{"formula": "C on Si's site with added H near the interface of SiO2 on Si0.75Ge0.25(001) strained to Si", "case": "3.5 angstroms inside the Si0.75Ge0.25 from interface 1", "xc": "TASK", "remark": "one site in one model; one charge is only metastable; the same calculation in HSE06 missed its lab check", "thermodynamic charge transition level ε(+1/0) referenced to the Si0.75Ge0.25 valence band maximum [eV]": -0.68}